Simulation summary

r2SCAN and r2SCAN+rVV10 gives BaF₁₂P₂ (P1) an electronic contribution to the dielectric constant of 1.95, an ionic contribution to the dielectric constant of 2.63, a real part of the refractive index of 1.40, an optical birefringence of 0.015, a R (below E_g) of 0.027 and an electronic contribution to the polarizability of 11.4 Å³ per formula unit.
r2SCAN and r2SCAN+rVV10 predicts that Au₃CsS₂ (P3̄m1) has an electronic contribution to the dielectric constant of 5.58, an ionic contribution to the dielectric constant of 1.98, a real part of the refractive index of 2.36, an optical birefringence of 0.417, a R (below E_g) of 0.164 and an electronic contribution to the polarizability of 24.1 Å³ per formula unit.
r2SCAN and r2SCAN+rVV10 gives As₂P (Cm) an electronic contribution to the dielectric constant of 12.4, an ionic contribution to the dielectric constant of 0.18, a real part of the refractive index of 3.53, an optical birefringence of 0.625, a R (below E_g) of 0.311 and an electronic contribution to the polarizability of 13.0 Å³ per formula unit.
PBEsol+U predicts that columbite-type Nb₂NiO₆ has an electronic contribution to the dielectric constant of 5.73, an ionic contribution to the dielectric constant of 18.2, a real part of the refractive index of 2.39, an optical birefringence of 0.132, a R (below E_g) of 0.169 and an electronic contribution to the polarizability of 14.6 Å³ per formula unit.
HSE06 hybrid DFT gives O₄RuSr (I4₁/a) an electronic contribution to the dielectric constant of 3.82, a real part of the refractive index of 1.96, an optical birefringence of 0.005, a R (below E_g) of 0.105 and an electronic contribution to the polarizability of 10.1 Å³ per formula unit.
r2SCAN meta-GGA predicts that Ga₂S₄Zn (P4̄2m) has an electronic contribution to the dielectric constant of 5.55, an ionic contribution to the dielectric constant of 3.31, a real part of the refractive index of 2.36, an optical birefringence of 0.022, a R (below E_g) of 0.163 and an electronic contribution to the polarizability of 20.9 Å³ per formula unit.
r2SCAN meta-GGA gives 18H-CSi (P3m1) an electronic contribution to the dielectric constant of 6.62, an ionic contribution to the dielectric constant of 3.33, a real part of the refractive index of 2.57, an optical birefringence of 0.046, a R (below E_g) of 0.194 and an electronic contribution to the polarizability of 3.22 Å³ per formula unit. When CSi (4H, P63mc) is measured, the refractive index is 2.64 (at 600 nm). When CSi (phase not stated) is measured, the electronic permittivity is 6.65 (298 K) and the size of the birefringence is 0.043 (single crystal, at 589 nm).
r2SCAN and r2SCAN+rVV10 predicts that SiTe (Cmc21) has an electronic contribution to the dielectric constant of 10.7, an ionic contribution to the dielectric constant of 2.32, a real part of the refractive index of 3.27, an optical birefringence of 0.464, a R (below E_g) of 0.282 and an electronic contribution to the polarizability of 10.4 Å³ per formula unit.